Calculated properties

Zr3Si3N8 in R-3m, #166, uniaxially strained by +1.5% along [11-20], zero transverse strain by GGA-PBEsol -> mean distance to the nearest neighbour 1.975 Å, shortest distance from Zr to its first shell of neighbours 2.019 Å, longest distance from Zr to its first shell of neighbours 2.195 Å
MnCo2 in P-3m1, #164 by GGA-PBE -> formation energy 0.10 eV/atom